Computed values

Q: What does r2SCAN-D4//ωB97X-D3(BJ) give for dissociative ionization of gaseous GeF(NH2)2 by electron impact to give GeF(NH2) + NH2⁺ + 2 e⁻ (remark: not checked against measurements)?
A: The thermochemical threshold energy at 0 K is 12.48 eV.

Task: estimate the PBE0-D3(BJ)//ωB97X-D3(BJ) result for the electron-impact fragmentation of InH3(PH3) gas into the cation InH2(PH3)⁺ and the atomic anion H⁻ (remark: not checked against measurements).
Answer: thermochemical threshold energy at 0 K 8.22 eV

Q: What does B2GP-PLYP-D3(BJ)//ωB97X-D3(BJ) give for Br-atom loss on electron ionization of gaseous FeBr2 (products: FeBr⁺ + Br + 2 e⁻) (remark: not checked against measurements)?
A: The thermochemical threshold energy at 0 K is 11.89 eV.

Q: What does CCSD(T)//ωB97X-D3(BJ) give for the gas-phase dissociative electron attachment e⁻ + PCl2(SMe) → PCl2⁻ + SMe (remark: not checked against measurements)?
A: The thermochemical threshold energy at 0 K is 1.03 eV.

Task: estimate the ωB97M-V//ωB97X-D3(BJ) result for the gas-phase dissociative ionization e⁻ + GeCl3(Me-amd) → GeCl3 + Me-amd⁺ (rearranged) + 2 e⁻ (Me-amd: N,N'-dimethylacetamidinato) (remark: not checked against measurements).
Answer: thermochemical threshold energy at 0 K 11.48 eV

Q: What does PBE0-D3(BJ)//ωB97X-D3(BJ) give for the gas-phase dissociative ionization e⁻ + GaH3(NMe3) → GaH2(NMe3)⁺ + H + 2 e⁻ (remark: not checked against measurements)?
A: The thermochemical threshold energy at 0 K is 8.75 eV.

Q: What does r2SCAN-D4//ωB97X-D3(BJ) give for the gas-phase ion-pair formation e⁻ + Mo(EtCp)2H2 → Mo(EtCp)H2⁺ (rearranged) + EtCp⁻ + e⁻ (remark: not checked against measurements)?
A: The thermochemical threshold energy at 0 K is 9.61 eV.

Q: What does B2GP-PLYP-D3(BJ)//ωB97X-D3(BJ) give for the I-loss channel forming TiI3⁻ in DEA to gaseous TiI4 (remark: not checked against measurements)?
A: The thermochemical threshold energy at 0 K is 0.65 eV.

Q: What does PBE0-D3(BJ)//ωB97X-D3(BJ) give for the gas-phase ion-pair formation e⁻ + PCl2(OtBu) → PCl(OtBu)⁺ + Cl⁻ + e⁻ (remark: not checked against measurements)?
A: The thermochemical threshold energy at 0 K is 7.09 eV.

Q: What does r2SCAN-D4//ωB97X-D3(BJ) give for the gas-phase electron-impact dissociative ionization e + Zr(NH2)4 → Zr(NH2)3⁺ + NH2 + 2e (remark: not checked against measurements)?
A: The thermochemical threshold energy at 0 K is 9.76 eV.

Q: What does PBE0-D3(BJ)//ωB97X-D3(BJ) give for the gas-phase dissociative ionization e⁻ + GeH3(NEtMe) → GeH3⁺ + NEtMe + 2 e⁻ (remark: not checked against measurements)?
A: The thermochemical threshold energy at 0 K is 10.84 eV.

Task: estimate the B2GP-PLYP-D3(BJ)//ωB97X-D3(BJ) result for the gas-phase dissociative electron attachment e⁻ + Zn(NEt2) → Zn + NEt2⁻ (remark: not checked against measurements).
Answer: thermochemical threshold energy at 0 K -0.17 eV

Q: What does r2SCAN-D4//ωB97X-D3(BJ) give for the gas-phase dissociative ionization e⁻ + GaF3(NCMe) → GaF3 + MeCN⁺ + 2 e⁻ (NCMe: acetonitrile) (remark: not checked against measurements)?
A: The thermochemical threshold energy at 0 K is 12.88 eV.

Task: estimate the B2GP-PLYP-D3(BJ)//ωB97X-D3(BJ) result for the gas-phase dissociative electron attachment e⁻ + SiHCl2 → SiHCl⁻ + Cl (remark: not checked against measurements).
Answer: thermochemical threshold energy at 0 K 2.25 eV

Q: What does r2SCAN-D4//ωB97X-D3(BJ) give for the gas-phase dissociative ionization e⁻ + Pd(OH)2 → Pd(OH) + OH⁺ + 2 e⁻ (remark: not checked against measurements)?
A: The thermochemical threshold energy at 0 K is 15.86 eV.

Q: What does ωB97M-V//ωB97X-D3(BJ) give for the gas-phase dissociative electron attachment e⁻ + GaH2(OtBu) → GaH2 + OtBu⁻ (remark: not checked against measurements)?
A: The thermochemical threshold energy at 0 K is 2.26 eV.

Task: estimate the PBE0-D3(BJ)//ωB97X-D3(BJ) result for Br-atom loss on electron ionization of gaseous BrNO (products: NO⁺ + Br + 2 e⁻) (remark: not checked against measurements).
Answer: thermochemical threshold energy at 0 K 10.81 eV

Task: estimate the ωB97M-V//ωB97X-D3(BJ) result for the polar dissociation of an isolated IrS3 molecule by electron impact to isomerized IrS2⁺ and S⁻ (remark: not checked against measurements; unsure, as CCSD(T) disagrees; spin-contaminated; a ground state's spin is unsure).
Answer: thermochemical threshold energy at 0 K 10.01 eV

Q: What does B2GP-PLYP-D3(BJ)//ωB97X-D3(BJ) give for the gas-phase dissociative ionization e⁻ + GaMe(SH) → Ga(SH)⁺ + CH3 + 2 e⁻ (remark: not checked against measurements)?
A: The thermochemical threshold energy at 0 K is 9.96 eV.

Q: What does B2GP-PLYP-D3(BJ)//ωB97X-D3(BJ) give for the gas-phase dissociative ionization e⁻ + BCl(OiPr) → BCl + OiPr⁺ (rearranged) + 2 e⁻ (remark: not checked against measurements)?
A: The thermochemical threshold energy at 0 K is 9.95 eV.

Q: What does ωB97M-V//ωB97X-D3(BJ) give for the gas-phase dissociative electron attachment e⁻ + GeH3(NEt2) → GeH3⁻ + NEt2 (remark: not checked against measurements)?
A: The thermochemical threshold energy at 0 K is 1.29 eV.

Q: What does B2GP-PLYP-D3(BJ)//ωB97X-D3(BJ) give for the electron-impact fragmentation of Si(SiCl3)Cl2 gas into the cation Si(SiCl3)Cl⁺ and the atomic anion Cl⁻ (remark: not checked against measurements)?
A: The thermochemical threshold energy at 0 K is 8.36 eV.

Q: What does B2GP-PLYP-D3(BJ)//ωB97X-D3(BJ) give for the gas-phase dissociative electron attachment e⁻ + MgCl(OMe) → Mg(OMe) + Cl⁻ (remark: not checked against measurements)?
A: The thermochemical threshold energy at 0 K is 1.21 eV.

Task: estimate the PBE0-D3(BJ)//ωB97X-D3(BJ) result for the loss of H⁻ from MoH(CO)2 on gas-phase electron attachment to leave neutral Mo(CO)2 (remark: not checked against measurements; a ground state's spin is unsure).
Answer: thermochemical threshold energy at 0 K 2.12 eV